Calculated properties

HSEsol run on Au1 Cu3 Sc4 [P4/mmm] finished: V/N = 17.4 Å³/atom
GW (G0W0 from HSE06) run on F4 La2 Sr1 Te2 [I4/mmm] finished: calculated lowest direct bandgap = 2.042 eV